Simulation summary

| Compound | Symmetry | System | Method | Remark | Result |
|---|---|---|---|---|---|
| AlGaN2 | R-3m, rhombohedral | external pressure of 1.5 GPa | HSE | - | calculated smallest direct gap 4.340 eV |
| NbAl | Fd-3m | on the lattice of WAl | r2SCAN+D3(BJ)-ATM | - | density of states within about 0.2 eV of the Fermi level 0.688 states/eV per atom |
| MnKSe2 | I-4m2, tetragonal | - | LDA | - | volume 23.8 Å³/atom |
| GaAgCsFrCl6 | F-43m, cubic | at the lattice parameters of FrCsAgInCl6 | r²SCAN | - | lowest optical phonon at the zone centre (negative if imaginary) 34.28 cm⁻¹; mean electronic relative permittivity 3.375; long-wavelength refractive index (mean over directions) 1.837; birefringence (extraordinary less ordinary index) 0.000 |
| Ta2V3Co | R-3m | - | r²SCAN | - | lattice constant a 4.926 Å; lattice constant c 12.23 Å; density 11.12 g/cm³; mean distance to the nearest neighbour 2.607 Å |
| SrK2SiO4 | I-42m, tetragonal | - | LDA | doubtful: it includes the strain energy of another functional's geometry | formation energy -2.62 eV/atom |
| Ge5C | P2_1, monoclinic | - | GGA-PBEsol | - | mean distance from the C site to its 4 nearest neighbours 2.041 Å |
| InFeMn2 | F-43m, cubic | at the lattice parameters of Mn2FeAl | GGA-PBEsol | doubtful; without LO-TO splitting | highest zone-center phonon frequency 325 cm-1 |